Calculated properties

| formula | symmetry | case | theory | remark | work function [eV] |
|---|---|---|---|---|---|
| Hf2VN3(10-10) surface | P-3m1, no. 164 | slab thickness = 8.1 Å | r2SCAN | doubtful | 3.67 |
| Cu5Al | - | thin (10-10)-oriented layer, approximately 8 Å in thickness, {11-20}-oriented in the parent hexagonal frame, silver in place of the outermost copper | PBEsol | - | 4.32 |
| CaPd4In2 | - | thin (100)-oriented layer, thickness: approx. 12 Å, indexing: ordered cell | HSEsol | - | 3.55 |
| PdAu4Ag4(001) surface | I4/mmm, no. 139 | slab thickness = 6.0 Å | PBEsol | - | 4.84 |
| CoNi5Zn6(010) surface | Cmmm, no. 65 | slab thickness = 11.6 Å | r2SCAN | - | 4.70 |
| CaCuAl | - | thin (100)-oriented layer, thickness ≈ 14 Å, indices referred to the ordered cell, Ag substituted for the outermost Cu | r2SCAN | - | 3.92 |
| Ti3FeRh2(101) surface | P4/mmm, no. 123 | slab thickness = 11.2 Å | PBEsol | - | 3.66 |
| VMo | Pmmn | (100) surface, 9.2 Å film | PBEsol | - | 4.21 |
| Hf2Zr3N4 | P-3m1 | (10-11) surface, 5.4 Å film | r2SCAN | - | 3.34 |
| Ta3W5(110) surface | P4/mmm, no. 123 | slab thickness = 4.5 Å | HISS | - | 4.87 |
| Ag5Se | P-62m | (10-10) surface, 4.4 Å film | PBEsol | doubtful | 4.37 |
| YRh2Zn2(100) surface | P4/mbm, no. 127 | slab thickness = 10.8 Å | LDA | - | 4.21 |
| Nb4InC2Bi(11-20) surface | P-6m2, no. 187 | slab thickness = 6.5 Å | PBEsol | - | 3.88 |
| BaAg2Al(10-10) surface | R-3m, no. 166 | slab thickness = 7.9 Å | PBEsol | - | 3.52 |
| CaYS2(110) surface | P4/mmm, no. 123 | slab thickness = 5.5 Å | HSE06 | - | 1.99 |
| Cr2AlC(11-20) surface | R-3m, no. 166 | slab thickness = 4.2 Å | PBEsol | - | 4.25 |
| UWC2(001) surface | Pnma, no. 62 | slab thickness = 11.0 Å | PBEsol | - | 4.86 |
| NbNiAl2(110) surface | P4/mmm, no. 123 | slab thickness = 6.0 Å | r2SCAN | - | 4.52 |
| Y2SiSe | R-3m | (11-20) surface, 8.1 Å film | r2SCAN | - | 3.73 |
| MgPd6Ag5(010) surface | Cmmm, no. 65 | slab thickness = 6.0 Å | HSE06 | doubtful | 4.86 |
| Ta5W3(110) surface | P4/mmm, no. 123 | slab thickness = 9.1 Å | HSE06 | - | 4.92 |
| Cu2Al | - | thin (001)-oriented layer, thickness ≈ 11 Å, Sn substituted for the outermost Al | LDA | - | 4.64 |
| IrCo2Ni(11-20) surface | P-6m2, no. 187 | slab thickness = 5.2 Å | HSE03 | - | 4.41 |
| Ta5Mo4(110) surface | I4/mmm, no. 139 | slab thickness = 6.8 Å | PBEsol | - | 4.77 |
| TiNiSi(10-10) surface | P-62m, no. 189 | slab thickness = 10.5 Å | BEEF-vdW | - | 3.84 |
| V2MoMn(110) surface | F-43m, no. 216 | slab thickness = 8.3 Å | r2SCAN | - | 4.73 |
| Ag3Te | Pm-3m | (111) surface, 9.8 Å film | HSE06 | - | 4.49 |
| FePt4Pd4 | I4/mmm | (100) surface, 8.2 Å film | MS1 | - | 4.90 |
| Zr2ZnSi(010) surface | Amm2, no. 38 | slab thickness = 7.6 Å | vdW-DF3-opt2 | - | 4.05 |
| TiNb(110) surface | P4/mmm, no. 123 | slab thickness = 14.5 Å | r2SCAN | - | 4.65 |
| Hf2NbTe2 | I4/mmm, no. 139 | two-dimensional (2D) nanosheet, 3L | r2SCAN+D3(BJ) | - | 3.94 |
| Pd6SnTe2(100) surface | I4mm, no. 107 | slab thickness = 8.0 Å | optB88-vdW | - | 4.70 |